Computed values

Within RPBE on r2SCAN geometries, Ga on Ti's site in amorphous TiB2 (mean over sites) (remark: not checked against measurements; a learned potential made the glass; some hops end in hardly any well; sites were chosen for an easy hop of the host's atom) is found to have a barrier to hop into a neighbouring Ti vacancy of 0.74 eV. The band of the symmetric Hf-O stretch of O bonded to two Al and Hf (mixed with the skeletal bend at Al bonded to six O; symmetric Al-O stretch of O bonded to two Al and Hf; one mode per cell) at the reacting site after the step O-H* + (O)2HfCl2* → (O)3HfCl* + HCl (earlier: HfCl4 binds at O-H and loses Cl as HCl, then the grafted group loses Cl as HCl to another O-H) on hydroxylated α-Al2O3(0001) surface with 15.3 bridging OH groups per nm² (A_cell = 1.4 nm²) was studied in r2SCAN+rVV10 (remark: not checked against measurements; the product may have lower forms), where its infrared intensity (per cell, field normal to the surface) equals 170 km/mol. Within HSE06+D3(BJ), the H interstitial near the amorphous Al2O3/monolayer MoS2 interface (on the a-Al2O3 side, 0.4 Å from interface 1, bonds: 1 O at charge +1, 1 S at charge -1) (remark: one site in one model; one charge is only metastable; this method missed its lab check; includes rebonding) is found to have a mass-weighted displacement ΔQ between the charge states (+1/-1) of 7.7 amu^½ Å. F⁻-induced Si–Si bond scission in the silicon model cluster SiF3–SiH2SiH3 in water (3 additional explicit H₂O, etchant at 1 mol L⁻¹, associative reaction path) was studied in DLPNO-CCSD(T)/CBS//B3LYP-D4 plus ωB97M-V/SMD solvation (remark: this method missed its lab check), where its Gibbs energy of the product complex relative to the separated reactants (25 °C) equals -126.6 kJ/mol. A Ga atom (bonded to 4 O; 2.77 Å from the defect) at interstitial H (charge -1; as a hydroxyl; nearest metals Ga at 2.4 Å, Ga at 2.5 Å, In at 2.6 Å, Ga at 2.8 Å and In at 3.2 Å) in In-Ga-Zn oxide (amorphous, 2:3:1 metal atomic ratio) was studied in HSE06 on r2SCAN geometries (remark: such values missed their lab check; a learned potential made the glass; the structure isn't a minimum in HSE06; metals trap two of the electrons, and in HSE06 such forms are almost never as stable as charge +1), where its quadrupole coupling C_Q of ⁷¹Ga equals 19.6 MHz. Within DFT-PBEsol, Hf0.5Zr0.5O2:Ba (Pca2₁, 3.12% cation-site substitution, 1.56% of O sites vacant for charge balance) (lattice-matched to the polar phase's (001) plane under -3% biaxial strain, own minimum-energy orientation, cation disorder from a single Zr16Hf15BaO63 SQS) (remark: not checked against measurements) is found to have an energy relative to the polar Pca21 film of -58.4 meV per formula unit. The band of the bend of OH bonded to two La (mixed with the bend of OH bonded to three La; the 2nd highest in wavenumber of 3 such; one mode per cell) at the reacting site before the step O-H* + HfCl4 → O-HfCl3* + HCl on hexagonal La2O3(0001) hydroxylated to 10.0 OH groups per nm² (A_cell = 1.2 nm²) was studied in rev-vdW-DF2 (remark: such values missed their lab check in r2SCAN+rVV10; one of several forms of this termination), where its harmonic wavenumber equals 631 cm-1. A nitrogen self-interstitial paired with a phosphorus substitutional on nitrogen in gallium(III) nitride (charge +1, C1 symmetry, local vibrational mode: the highest of 6 found about its light atoms) was studied in DFT-r2SCAN, where its isotope shift of the harmonic wavenumber (¹⁵N in place of ¹⁴N at an N 1.74 Å from the defect's P) equals -9.0 cm-1. Within HSE06 on r2SCAN+rVV10 geometries, wurtzite Zn0.67Mg0.33O doped with Ga (4.17% of cation sites), charge-compensated by cation vacancies (2.08% of cation sites) (zero stress, one Zn29Mg16Ga2O48 SQS supercell, best unconstrained minimum-energy path found for switching 48 f.u.) (remark: not checked against measurements) is found to have a switching barrier of 52.1 meV per formula unit. Within DFT (LDA), Ba/Zr co-doped SrTiO3 perovskite (4 Ba replacing Sr and 4 Zr replacing Ti per 8 f.u.) (constant-strain, single-domain values at 0 K for one stress-free quasirandom P1 structure, pseudocubic axes ordered a ≤ b ≤ c) (remark: the same calculation in r2SCAN+rVV10 missed its lab check; the cell is polar, so this may be a frozen ferroelectric's response; omits the quantum motion that keeps real SrTiO3 non-polar) is found to have a lowest principal static permittivity of 54.4, a middle principal static permittivity of 62.2 and a highest principal static permittivity of 74.1. CH3CHOH adsorbed on Ir(111) precovered with 2.9 PF3 per nm² (1.03 nm² cell) was studied in optB88-vdW//rev-vdW-DF2 (remark: the same calculation in rev-vdW-DF2 missed its lab check on clean surfaces), where its formation energy (against CH4(g), H2O(g) and H2(g)) equals 0.96 eV and its change in adsorption energy from the clean surface (positive if weaker) equals -0.15 eV. Within RPBE on rescaled r2SCAN geometries, an isolated [2-1-10] nanowire with a diameter of 0.65 nm, made of vanadium disilicide (No. 180) (longitudinal transport at 300 K, one 12-atom V4Si8 unit per period) (remark: not checked against measurements; partly reconstructed from the ideal cut; functionals differ widely on its moments) is found to have a ballistic conductance (Fermi level shifted by -0.1 eV) of 2.32 G₀ and a ballistic conductance (Fermi level shifted by +0.2 eV) of 2.11 G₀.